DFT results

r2SCAN gives Li2SrMn2N2 [I41/amd] a spin polarisation of a current along its best direction of 0.0 %, a largest altermagnetic splitting of 0.00 eV, a mean altermagnetic splitting of 0.000 eV and a lead of the best altermagnetic order over the best other of -82.3 meV per magnetic atom.
HSE06 predicts that PbCdInF7 [Cm, monoclinic] has a computed least direct gap of 6.19 eV, a density of 5.84 g/cm³ and an energy above competing phases of 40 meV/atom.
In experiments on Sb2O3 (orthorhombic, Pccn), the optical gap is 3.3 eV. PBE predicts that Sb2O3 [P42/m] has a computed least direct gap of 1.54 eV.
r2SCAN predicts that KCoMo2O8 [P-3m1, trigonal] has a net moment of 0.00 μB/atom.
r2SCAN predicts that SiBO3F [R3, rhombohedral] has a density of 1.04 g/cm³ and a cohesive energy of 6.25 eV/atom.
r2SCAN gives HfMoSn4 [I4/mcm, tetragonal] an energy of formation of -0.10 eV/atom.
HSE06 predicts that Ba2PCl [R-3m, rhombohedral] has a computed band gap of 1.90 eV.
PBE gives Rh2CrSb [I4/mmm, tetragonal] a net moment of 0.00 μB/atom.
r2SCAN+rVV10 gives SiF [R-3m, rhombohedral] a net moment of 0.00 μB/atom.
r2SCAN+U predicts that LiCaVO4 [Imma, orthorhombic] has a density of 3.18 g/cm³.
r2SCAN predicts that Cs2KLaCl6 [Fm-3m, cubic] has a density of 2.88 g/cm³, an energy above competing phases of 35 meV/atom and a cohesive energy of 3.87 eV/atom.
r2SCAN predicts that SrMnCuP2 [P3m1, trigonal] has a largest atomic moment of 3.61 μB, a magnetisation of 0.00 T, a size of the spin polarisation at Fermi level of 0.0 % and a lead of parallel spins over the best other order of -15 meV per magnetic atom.
r2SCAN+U+rVV10 gives CdCl2-type CoCl2 [R-3m, rhombohedral] a net moment of 0.00 μB/atom.
r2SCAN predicts that RaOs2O6 [P63/mcm, hexagonal] has an energy of formation of -1.64 eV/atom.
r2SCAN gives MnTiO(PO4) [C2/c, monoclinic] a density of 3.81 g/cm³, an energy above competing phases of 45 meV/atom and a cohesive energy of 5.79 eV/atom.
PBE predicts that La3Nd2Sb3 [P63/mcm] (remark: 4f levels left out) has a computed band gap of 0.00 eV.
PBE predicts that rosiaite-type CaSb2O6 has a density of 5.03 g/cm³, an energy above competing phases of -102 meV/atom and a cohesive energy of 4.74 eV/atom.
PBE gives Zr5Pb3C [P63/mcm] an energy of formation of -0.44 eV/atom.
r2SCAN+rVV10 gives FeSn3O3N [Imm2, orthorhombic] a net moment of 0.00 μB/atom.
r2SCAN+rVV10 predicts that La2RuI2 [R-3m] has a density of 6.11 g/cm³ and a cohesive energy of 4.61 eV/atom.
r2SCAN gives CsAuSc2S4 [P-3m1, trigonal] an energy of formation of -1.68 eV/atom.
r2SCAN gives Sr3Mn3W2O12 [C2, monoclinic] a largest atomic moment of 4.16 μB, a magnetisation of 0.00 T and a lead of parallel spins over the best other order of -21 meV per magnetic atom.
HSE06 gives NaCl-type YSb a computed band gap of 0.00 eV.
r2SCAN gives VFeB2 [Imma] a computed band gap of 0.00 eV.
PBE gives PbFeO2F [P4mm, tetragonal] a density of 7.03 g/cm³, an energy above competing phases of 52 meV/atom and a cohesive energy of 4.58 eV/atom.
r2SCAN predicts that LiEuSb [P-6m2, hexagonal] has an energy of formation of -1.00 eV/atom.
r2SCAN gives ScCuGe [R3m, rhombohedral] (nonmagnetic calculation) an energy of formation of -0.64 eV/atom.
PBE gives In2ZrCl6 [Fm-3m, cubic] a density of 3.29 g/cm³, an energy above competing phases of 11 meV/atom and a cohesive energy of 3.61 eV/atom.
r2SCAN gives Be3As2 [P42/nmc, tetragonal] a density of 3.96 g/cm³ and a cohesive energy of 3.60 eV/atom.
HSE06 predicts that NaAgCl2 [R-3m] has a computed band gap of 4.10 eV.
r2SCAN+rVV10 gives CsRbO [Pnma, orthorhombic] a density of 5.15 g/cm³, an energy above competing phases of 16 meV/atom and a cohesive energy of 2.63 eV/atom.
r2SCAN predicts that RhGe3O8 [Cmmm] has a net moment of 0.00 μB/atom.